With PBE+D3(BJ), we obtain for CsNa3 (space group P4/mmm) a DOS within ~0.4 eV of EF of 0.684 states/eV per atom.

Calculations on neutral Va_Si (site 4 of 5) in Ti8Si7Ge (space group C2/m) (32-atom supercell) with GGA-PBEsol yield a DOS within ~0.4 eV of EF of 0.673 states/eV per atom.

Calculations on HfZrN2 (space group Pm) with DFT-LDA yield a DOS within ~0.4 eV of EF of 0.305 states/eV per atom.

Calculations on Pt3Zn3Al2 (space group Pm) with GGA-PBEsol yield a DOS within ~0.4 eV of EF of 0.290 states/eV per atom.

With GGA-PBE, we obtain for neutral N_i in Ga5AlN4P2 (space group P3m1) (36-atom supercell) (remark: doubtful) a DOS within ~0.4 eV of EF of 0.124 states/eV per atom.

With GGA-PBEsol, we obtain for neutral B_i in EuB6 (europium hexaboride) (space group Pm-3m) (28-atom supercell) (remark: doubtful) a DOS within ~0.4 eV of EF of 0.344 states/eV per atom and an electron spin polarization in an energy window around EF of 74.00 %.

With GGA-PBEsol, we obtain for HfNi4AsP (space group Cmmm) a DOS within ~0.4 eV of EF of 0.678 states/eV per atom and a mixing enthalpy with respect to P42/mnm HfNi4As2 and P42/mnm HfNi4P2 of 4.803 meV/atom.

Calculations on a neutral H interstitial in Sn (space group Fm-3m) (27-atom cell) with DFT-LDA yield a DOS within ~0.4 eV of EF of 0.549 states/eV per atom.

Calculations on Pb_Bi in BiVS4 (space group P-6m2) (sublattice concentration 1/4) with BLYP yield a DOS within ~0.4 eV of EF of 0.712 states/eV per atom.

Calculations on Ag_Pt in NiAs-type PtSn (space group P6_3/mmc) (12.5% Ag-doped) with r2SCAN meta-GGA yield a DOS within ~0.4 eV of EF of 0.373 states/eV per atom.

Calculations on Zr2NbC3 (space group Immm) with GGA-PBEsol yield a DOS within ~0.4 eV of EF of 0.270 states/eV per atom.

Calculations on Ge_Al (next to 2 Al, 4 Cu and 4 Ru) in RuCuAl3 (space group I4mm) (sublattice concentration 1/15) with GGA-PBE (remark: doubtful) yield a DOS within ~0.4 eV of EF of 0.343 states/eV per atom.